Calculated properties

TaC in Fm-3m, K migration by the vacancy mechanism, on Ta's site, paired with a vacancy of Ta
functional: r2SCAN meta-GGA
remark: not checked against measurements; activation energies built on it missed their lab check
activation energy for migration in three dimensions: 5.22 eV
maximum saddle-point energy of the dopant-moving jumps, with the lowest dopant–vacancy pair as zero: 3.03 eV

(0001) surface of β-Si3N4 terminated by OH (6.0 nm⁻²) and NH (6.0 nm⁻²), etch step (*N)2(*NH)Si(OH) + H2O(g) + H2O(g) → (*N)(*NH)Si(OH)2 + *NH + H2O(g) (H2O breaking the Si-N back bond (to *N), with a second H2O as the proton's relay), simulation box with 1.50 nm² in-plane area
functional: r2SCAN+rVV10
remark: this method missed its lab check on barriers; the surface is metastable, as it has a lower form
activation energy from the adsorbed state: 2.09 eV
transition-state energy minus the sum of the isolated reactant energies: 0.83 eV
energy barrier for the reverse reaction, starting from an intermediate: 0.97 eV

sphalerite-type cadmium(II) telluride, I_Te, most favourable atomic arrangement for each defect charge
functional: r2SCAN meta-GGA
remark: not checked against measurements
principal value of the isotropic elastic dipole tensor, P, for q = +1 and EF = E_VBM (positive = expansive): 3.6 eV

monoclinic hafnium dioxide in P21/c, (V_O–Sc_Hf) defect complex, on O bonded to 3 Hf at 2.08 Å on average, magnetization 0 μB per cell at charge +1 and 1 μB per cell at charge 0, not the lowest-energy form at charge 0
functional: DD-r2SCAN
mass-weighted structural difference ΔQ = (Σ mi ΔR_i²)^½ between charge states +1 and 0: 3.30 amu^½ Å
largest atomic displacement between the +1 and 0 charge states: 0.26 Å

amorphous SiO2 surface bearing 1.4 free OH groups per square nanometer, etch step (*O)2Si(OH)2 + H2O(g) → (*O)Si(OH)3 + *OH (H2O breaking the Si-O back bond, with a neighbouring group of the surface as the proton's relay; once the site has reacted with 1 H2O), at the Si atom initially coordinated to four O atoms at 1.61, 1.62, 1.63 and 1.63 Å, breaking the 1.63 Å bond, 1.45 nm² supercell
functional: r2SCAN+rVV10
remark: one patch of a glass that a learned potential made; one site of one small amorphous model; the surface is metastable, as it has a lower form; charges from the smooth valence density
total Bader charge Q of the gas-derived atoms in the adsorbed-product structure: -0.13 e

gas-phase abstraction Ta((CH3)3CN)(N(CH3)2)3 + CH3 → Ta(CH3C(CH2)(CH3)N)(N(CH3)2)3 + CH4
functional: ωB97X-D3(BJ)
entropy change from separated reactants to the transition state on the doublet potential energy surface at 298 K and 1 bar: -127.7 J/(mol K)
ΔE_ZPE (doublet TS minus separated reactants): -3.6 kJ/mol

4H-carborundum, Hg_Si, 4H polytype, charge -1, spin 1/2, on the hexagonal site of Si, about C1 symmetry, nucleus: Hg with 4 C at 2.15 to 2.22 Å, part of the defect, 2.22 Å from the atom with the most spin
functional: PBEsol on HSE06 geometries
remark: the isotropic part lacks core polarization
A_iso(¹⁹⁹Hg): -308 MHz
anisotropic ¹⁹⁹Hg hyperfine constant b (A∥ = a + 2b): 157 MHz

rhombohedral lanthanum aluminum oxide, Mo_i
functional: DD-RSH-CAM
remark: a lower state may be missing; the guest may have taken a host atom's site; this method missed its lab check
maximum stable charge state: 6 e

the reaction SiH3Cl* → SiH3* + Cl* on Si-terminated NbSi2(10-12) precovered with 7.8 CH3 per nm², 1.53 nm² cell
functional: harmonic transition-state theory on rev-vdW-DF2
remark: this method missed its lab check on clean surfaces' barriers; the barrier may be too high, as the path starts above the reactants' lowest state; the surface itself rearranges; the layer rearranges into a higher form than its reference, and a lower one may exist; may include a further rebuilding of the surface; the barrier may be too low, as DFT didn't follow the whole path
log10 of the reactive sticking probability at 300 °C, assuming no blocking by the layer: -8.8

N,N'-dimethylacetamidinate complex Al(Me-amd)(CH3) adsorbed on the Al-terminated (100) surface of NiAl, Me-amd: N,N'-dimethylacetamidinate
functional: rev-vdW-DF2
remark: this method missed its lab check
energy of formation from Al(s), CH4(g), NH3(g) and H2(g): 1.24 eV

Ge(100)-2×1 surface saturated with H–Ge–Ge–OH dimers, all oriented the same way within a row, surface Ge atom (bonded to H and 2 Ge, and to F of the adsorbate; 1.5 Å below the adsorbate-free surface's top heavy atom) beside reacted XeF2 (split into Xe (with no bond to the surface) and 2 × F (on Ge)), adsorbate coverage of 0.78 per nm²
functional: HSE06 ΔSCF on r2SCAN+rVV10 geometries
remark: its lab check passed, but had no case like this; a 3p hole stands in for the 3d one; other products may be lower
binding energy Eb of the germanium 3d5/2 level with respect to the vacuum level of the surface without adsorbates (calibrated to one measured line): 34.85 eV
XPS chemical shift of Ge 3d5/2 from the substrate component: 0.89 eV

V_In near the In0.5Ga0.5As/InP(001) interface, with the In0.5Ga0.5As pseudomorphic, 0.8 Å into the InP from interface 1, at a site bonded to 2 As + 2 P, Fermi level at the VBM of In0.5Ga0.5As, against tetragonal In
functional: HISS
remark: one site in one model; a hybrid's energy for a metal is a doubtful reference; not checked against measurements
formation energy for a defect charge of -2: 5.38 eV
formation energy for a defect charge of -3: 6.16 eV

an O vacancy with added S near the interface of amorphous HfO2 on amorphous InGa3Zn2O8, 0.2 Å into the amorphous HfO2 from interface 1
functional: TASK
remark: one site in one model; the passivant doesn't stay bonded at the defect; the defect moves or rebonds away from this site; includes a wider rearrangement of the stack; an unsure charge correction; the same calculation in HSE06 missed its lab check
defect level (+6/+4) above EV of a-InGa3Zn2O8: 1.57 eV

alpha-aluminium oxide in R-3c, (Ge_Al–Ga_Al) defect complex, charge 0, spin 1/2, about C3 symmetry, nucleus: O with 4 Al at 1.84 to 1.99 Å, 4.19 Å from the atom with the most spin, mean of 3 alike
functional: PBEsol on HSE06 geometries
remark: this charge is never the stable one
isotropic hyperfine interaction with the oxygen-17 nucleus: -7.04 MHz
anisotropic part b of the ¹⁷O hyperfine interaction (A∥ = a_iso + 2b): -0.89 MHz
¹⁷O quadrupole coupling constant: 2.06 MHz
Voronoi spin population of the atom: 0.006 electrons

amorphous In-Ga-Zn oxide (In:Ga:Zn = 2:3:1), O atom (neighbours Ga at 1.86 Å (which has 4 O), In at 2.13 Å (5 O), In at 2.14 Å (6 O); 3.25 Å from the defect) at an O vacancy (charge +2; the missing O was bonded to 2 In and 1 Ga; nearest metals In at 2.1 Å, In at 2.4 Å, Ga at 2.8 Å, Ga at 3.1 Å and Zn at 3.3 Å)
functional: r2SCAN meta-GGA
remark: such values missed their lab check; a learned potential made the glass; includes a lasting rearrangement of the glass
C_Q (e²qQ/h) of ¹⁷O: 5.19 MHz
ηQ: 0.76

zinc-blende indium monophosphide, Pd_In, net spin moment: 2 μB for charge -1, 1 μB for charge -2
functional: HISS
remark: the spin is unsure; this method missed its lab check
(-1/-2) level relative to the valence band maximum: 1.41 eV
(-1/-2) level's depth below the conduction band minimum: 0.32 eV